Simulation summary

C in place of one Pd atom 1.9 Å below the Pd(100) surface, C relaxes off the site; r²SCAN+rVV10 on rescaled rev-vdW-DF2 geometries (remark: the same calculation in rev-vdW-DF2 missed its lab check on pure metals; metastable, as a structure with a displaced host atom lies lower); ΔE_sub for C replacing Pd, with μ(C) = E(CH4, gas) − 2 E(H2, gas) and μ(Pd) = E(solid Pd) per atom 2.11 eV; segregation energy E_seg with respect to the same type of site at a depth of 3.9 Å (negative if this site is favoured) -0.42 eV
W substituting for one Nb atom at a depth of 4.6 Å in Nb(110); rev-vdW-DF2 (remark: this method missed its lab check on pure metals); W-for-Nb substitution energy vs. solid tungsten and niobium -0.12 eV
Ni-substituted TaSi2(10-12) (Si-terminated, one Si → Ni, site depth 4.2 Å); rev-vdW-DF2 (remark: this method missed its lab check on pure metals); substitution energy E_sub (Ni from FM bulk Ni, Si to bulk Si) 1.01 eV
Al-substituted Mo3Si(110) (Si-terminated, one Si → Al, site depth 3.2 Å); r²SCAN+rVV10 on rescaled rev-vdW-DF2 geometries (remark: the same calculation in rev-vdW-DF2 missed its lab check on pure metals); Al-for-Si substitution energy vs. solid aluminum and silicon 0.25 eV
Mo in place of one Si atom in the top plane of the Si-terminated hexagonal MoSi2(10-11) surface; rev-vdW-DF2 (remark: this method missed its lab check on pure metals); Mo-for-Si substitution energy vs. solid molybdenum and silicon 1.81 eV; segregation energy E_seg with respect to the same type of site at a depth of 4.5 Å (negative if this site is favoured) -0.45 eV
(100) face of tungsten with one nickel atom incorporated substitutionally in its first atomic layer; r²SCAN+rVV10 on rescaled rev-vdW-DF2 geometries (remark: the same calculation in rev-vdW-DF2 missed its lab check on pure metals); substitution energy E_sub (Ni from FM bulk Ni, W to bulk W) -0.48 eV; segregation energy E_seg with respect to the same type of site at a depth of 4.6 Å (negative if this site is favoured) -1.82 eV
Sc-substituted CoSi2(111) (Si-terminated, one Si → Sc, site depth 6.1 Å); RPBE on rescaled rev-vdW-DF2 geometries (remark: the same calculation in rev-vdW-DF2 missed its lab check on pure metals; the thin clean slab is slightly more stable with its upper planes slid); Sc-for-Si substitution energy vs. solid scandium and silicon 0.42 eV
B in place of one Rh atom in the top plane of the stepped Rh(211) surface, B relaxes off the site; r²SCAN+rVV10 on rescaled rev-vdW-DF2 geometries (remark: the same calculation in rev-vdW-DF2 missed its lab check on pure metals; the slab may have a lower magnetic state); substitution energy E_sub with BH3 gas minus 3/2 H2 as the B reservoir and solid Rh as the Rh reservoir -1.73 eV; segregation energy E_seg with respect to the same type of site at a depth of 4.5 Å (negative if this site is favoured) -1.89 eV